Computed values

compound; symmetry; system; functional; remark; ionization energy [eV]; observed
W2SeTe3; Pm; sheet, 1 layer; PBE+D3(BJ); doubtful; 4.4; -
InGaAsSb(11-20) surface; R3m, #160; 6.6 Å thick film; LDA; -; 4.9; -
Cd3HgTe4; Cm; (010) surface, 6.9 Å film; LDA; -; 5.5; -
M'-yttrium orthotantalate(010) surface; P2/c, #13; 10.8 Å thick film; HSE06@PBE; -; 8.8; -
AgCuS (copper silver sulfide); Cmcm, #63; (010) slab, 13.5 Å thick film; revPBE+D3(BJ); -; 4.7; -
ScInAlN3(11-20) surface; P3m1, #156; 6.2 Å thick film; revPBE; -; 4.1; -
NaCl-type silver monochloride(001) surface; -; 10.9 Å thick film; r²SCAN; -; 5.6; AgCl (Fm-3m): ionisation energy 6 eV (photoemission threshold)
diamond-cubic Ge; Fd-3m; (111) surface, 16.3 Å film, hydrogen-capped; PBE+D3; -; 4.3; -
TlAlPAs; P3m1; (11-20) surface, 6.2 Å film; r²SCAN; -; 5.4; -
ordered MgS0.6Se0.4(010) surface; Cm, #8; 6.1 Å thick film; GGA-PBEsol; -; 6.0; -
ordered Si0.5Ge0.5(010) surface; Ama2, #40; H-terminated 5.5 Å slab; GGA-PBEsol; -; 5.2; -
Si3C2Ge; C2; (100) surface, 10.2 Å film; GGA-PBE; -; 4.8; -
InS (indium(II) sulfide); P6_3/mmc, #194; 2D form, 3-layer-thick film; HSE06@PBE; -; 6.4; -
CuGaBr4; P2/m; sheet, 1 layer; HSE06; -; 6.3; -
SnSSe; P3m1, #156; 2D form, 1-layer; LDA; doubtful; 6.2; -
PbSi2(11-20) surface; P3m1, #156; 4.2 Å thick film; rev-vdW-DF2; -; 5.0; -
CuBiOTe(100) surface; P4/nmm, #129; 8.0 Å thick film; GGA-PBEsol; -; 3.8; -
WMo2S3Se3; -; 2D form; GGA-PBEsol; doubtful; 5.7; -
tetragonal silver gallium disulfide(110) surface; -; 4.1 Å thick film; PBE0@PBE; -; 7.5; -
HfZrSeS3; -; sheet; GGA-PBE; -; 6.1; -
β-trisilicon tetranitride(0001) surface; -; 5.8 Å thick film; LDA; -; 6.5; -
MgCd2O3; P3m1; (11-20) surface, 5.1 Å film; RPBE; -; 5.3; -
ordered InSe0.5S0.5; P6_3mc, #186; 2D form, 1-layer; HSE06@PBE; doubtful; 6.8; -
Hf2S2SeTe; Pm, #6; 2D form, 1-layer; rev-vdW-DF2; doubtful; 5.2; -